DFT results

Li2Sc3Cr3O6(CO3)4 (P-1) / HSE06 hybrid DFT / calculated Eg (direct) 4.56 eV
GeTa2Te6 (C2/c) / r²SCAN+rVV10 / calculated Eg (direct) 0.39 eV
Ca2MnAsO6 (Cc) / HSE06 hybrid DFT / calculated Eg (direct) 2.46 eV
K2PrCl5 (Pnma) / HSE06 hybrid DFT (remark: 4f levels left out) / calculated Eg (direct) 6.09 eV
MgBe6C2N2 (P-4m2) / HSE06 hybrid DFT / calculated Eg (direct) 2.90 eV
γ-CuI (F-43m) / HSE06 hybrid DFT / calculated Eg (direct) 2.68 eV; vs expt.: band gap 3.12 eV (γ, zincblende, 0 K, direct)
Gd2SnO5 (C2/m) / r²SCAN+rVV10 / calculated Eg (direct) 3.98 eV
HgCdO2 (P21/c) / HSE06 hybrid DFT / calculated Eg (direct) 1.49 eV
Ba3Sr2(BO3)3Cl (C2221), no spin / r2SCAN meta-GGA / calculated Eg (direct) 4.54 eV
Ga2V2S5 (R-3m) / HSE06 hybrid DFT / calculated Eg (direct) 1.56 eV
Mg2W3O8 (P63mc) / r²SCANh / calculated Eg (direct) 2.95 eV / density ρ 8.49 g/cm3 / energy above the lowest-energy combination of other phases 19 meV per atom
ZnAu2GeS4 (I-4) / HSE06 hybrid DFT / calculated Eg (direct) 2.38 eV
Mg3SbP (Pba2) / HSE06+D3 / calculated Eg (direct) 1.72 eV / density ρ 3.14 g/cm3
Ag3(PF6)Te (R-3) / r2SCAN meta-GGA / calculated Eg (direct) 3.32 eV
Rb6BaI8 (Fm-3m) / HSE06 hybrid DFT / calculated Eg (direct) 4.96 eV
Mg3HgO4 (Pmn21) / HSE06 hybrid DFT / calculated Eg (direct) 2.66 eV / calculated band gap in the presence of spin-orbit coupling 2.54 eV
Al2Sn2O5 (P21) / r²SCAN+rVV10 / calculated Eg (direct) 2.36 eV
Cs5GeO3(NH)(NH2) (P1) / HSE06 hybrid DFT / calculated Eg (direct) 3.46 eV
GeSbAsSe5 (Pnn2) / r²SCAN+rVV10 / calculated Eg (direct) 0.70 eV
NaMgTiTaO6 (P21) / DFT (PBEsol) / calculated Eg (direct) 2.83 eV
LaMnF6 (P21/c) / r²SCAN+U / calculated Eg (direct) 2.18 eV
GaSnSe2 (P3m1) / HSE06 hybrid DFT / calculated Eg (direct) 0.75 eV / calculated band gap in the presence of spin-orbit coupling 0.73 eV
Mg2Si3Te6S2 (Fmm2) / HSE06 hybrid DFT / calculated Eg (direct) 1.81 eV / calculated band gap in the presence of spin-orbit coupling 1.82 eV
LiGaTe2 (Pna21) / HSE06 hybrid DFT / calculated Eg (direct) 2.58 eV / calculated band gap in the presence of spin-orbit coupling 2.10 eV / density ρ 4.56 g/cm3 / energy above the lowest-energy combination of other phases -33 meV per atom; vs expt.: LiGaTe2 (chalcopyrite, I-42d): band gap 2.41 eV (single crystal, 298 K), band gap 2.31 eV